With HSE06 on r2SCAN+rVV10 geometries, we obtain for (Sc, F)-codoped Pbcn Hf0.5Zr0.5O2 with 3.12% of the cations replaced by Sc and 1.56% of the anions by F (σ = 0, single SQS configuration, Zr16Hf15ScO63F) (remark: not checked against measurements) a highest filled level relative to the polar Pca21 phase's (aligned at the anions) of -0.39 eV and a lowest empty level relative to the polar Pca21 phase's (aligned at the anions) of 0.16 eV.
With HSE06 on r2SCAN+rVV10 geometries, we obtain for the P21/c monoclinic phase of Hf0.75Zr0.25O2 with Mg dopants at 6.25% of cation sites and charge-neutralizing O vacancies at 3.12% of sites (σ = 0, single SQS configuration, Hf23Zr7Mg2O62) (remark: not checked against measurements) a highest filled level relative to the polar Pca21 phase's (aligned at the anions) of -0.02 eV and a lowest empty level relative to the polar Pca21 phase's (aligned at the anions) of -0.09 eV.
With HSE06 on r2SCAN+rVV10 geometries, we obtain for the antipolar Pbca phase of Hf0.5Zr0.5O2 with Sr and W substituted on 3.12% and 3.12% of the cation sites, respectively (σ = 0, single SQS configuration, Hf15Zr15SrWO64) (remark: not checked against measurements) a highest filled level relative to the polar Pca21 phase's (aligned at the anions) of 0.00 eV and a lowest empty level relative to the polar Pca21 phase's (aligned at the anions) of -0.07 eV.
With HSE06 on r2SCAN+rVV10 geometries, we obtain for t-phase (P42/nmc) Hf0.5Zr0.5O2 with La and Gd dopants on 3.12% and 3.12% of the cation sites and compensating vacancies on 1.56% of the O sublattice (σ = 0, single SQS configuration, Hf15Zr15LaGdO63) (remark: not checked against measurements; the tetragonal cell is distorted, and is tetragonal only on average; 4f levels left out) a highest filled level relative to the polar Pca21 phase's (aligned at the anions) of -0.04 eV and a lowest empty level relative to the polar Pca21 phase's (aligned at the anions) of 0.62 eV.
With HSE06 on r2SCAN+rVV10 geometries, we obtain for tetragonal (P42/nmc) HfO2 with S on 1.56% of the anion sites (Hf32O63S cell at its equilibrium lattice parameters) (remark: not checked against measurements; the tetragonal cell is distorted, and is tetragonal only on average) a highest filled level relative to the polar Pca21 phase's (aligned at the anions) of -0.16 eV and a lowest empty level relative to the polar Pca21 phase's (aligned at the anions) of 0.05 eV.
With HSE06 on r2SCAN+rVV10 geometries, we obtain for antipolar Pbca Hf0.5Zr0.5O2 co-doped with 6.25% Al on the cation sublattice and 3.12% F on the anion sublattice (σ = 0, single SQS configuration, Hf15Zr15Al2O62F2) (remark: not checked against measurements) a highest filled level relative to the polar Pca21 phase's (aligned at the anions) of 0.09 eV and a lowest empty level relative to the polar Pca21 phase's (aligned at the anions) of -0.17 eV.
Calculations on the P21/c monoclinic phase of Hf0.5Zr0.5O2 with Li dopants at 6.25% of cation sites and charge-neutralizing O vacancies at 4.69% of sites (σ = 0, single SQS configuration, Hf15Zr15Li2O61) with HSE06 on r2SCAN+rVV10 geometries (remark: not checked against measurements; the polar phase is strongly distorted) yield a highest filled level relative to the polar Pca21 phase's (aligned at the anions) of -0.02 eV and a lowest empty level relative to the polar Pca21 phase's (aligned at the anions) of -0.19 eV.
Calculations on the antipolar Pbca phase of ZrO2 with Sr and Ta substituted on 6.25% and 12.5% of the cation sites, respectively (σ = 0, single SQS configuration, Zr26Ta4Sr2O64) with HSE06 on r2SCAN+rVV10 geometries (remark: not checked against measurements) yield a highest filled level relative to the polar Pca21 phase's (aligned at the anions) of 0.37 eV and a lowest empty level relative to the polar Pca21 phase's (aligned at the anions) of -0.18 eV.
With HSE06 on r2SCAN+rVV10 geometries, we obtain for the antipolar Pbca phase of ZrO2 with Ca and Mo substituted on 6.25% and 6.25% of the cation sites, respectively (σ = 0, single SQS configuration, Zr28Ca2Mo2O64) (remark: not checked against measurements) a highest filled level relative to the polar Pca21 phase's (aligned at the anions) of -0.08 eV and a lowest empty level relative to the polar Pca21 phase's (aligned at the anions) of -0.09 eV.
With HSE06 on r2SCAN+rVV10 geometries, we obtain for antipolar Pbca Hf0.5Zr0.5O2 co-doped with 3.12% Y on the cation sublattice and 1.56% F on the anion sublattice (σ = 0, single SQS configuration, Zr16Hf15YO63F) (remark: not checked against measurements) a highest filled level relative to the polar Pca21 phase's (aligned at the anions) of -0.12 eV and a lowest empty level relative to the polar Pca21 phase's (aligned at the anions) of -0.16 eV.